First-principles data

formula	space group	case	method	remark	result
ordered Hf0.5Zr0.5O2	No. 7	substitutional platinum on the hafnium site (Pt(Hf)), polar orthorhombic phase, Hf and Zr in alternate (001) planes, charge -4, atom: O with 1 Pt at 2.03 Å, 2 Zr at 2.06 to 2.57 Å, 1 Hf at 2.10 Å and 2 O at 2.52 to 2.53 Å, 2.0 Å from the defect	r2SCAN ΔSCF	such values missed their lab check	O 1s binding energy shift with respect to the corresponding site in the pristine bulk -0.41 eV; O 1s binding energy minus its site-averaged value in the defect-free lattice -0.63 eV; initial-state contribution to the O 1s core-level shift relative to the same site in the perfect crystal -0.19 eV; screening contribution to the O 1s binding-energy shift with respect to the corresponding site in the pristine crystal -0.22 eV
overlayer of Al2O3 on (001)-oriented GaSb terminated by gallium atoms	-	O atom (bonded to 1 Al at 1.71 Å and 2 Ga at 1.97 to 2.03 Å; 0.4 Å into the GaSb from the interface) in a stack	HSE06 ΔSCF	atoms' shifts narrowly missed their lab check; one small model of the interface; includes this model's interface dipole	O 1s XPS peak shift towards higher binding energy from the average position inside the amorphous Al2O3 -2.05 eV